* TiAs [P63/mmc]: r2SCAN meta-GGA ρ_calc 5.90 g cm⁻³, E_hull (compound itself excluded from the hull) -156 meV/atom, crystal binding energy relative to isolated atoms 4.84 eV atom⁻¹, density of states at the Fermi level 0.47 per eV per atom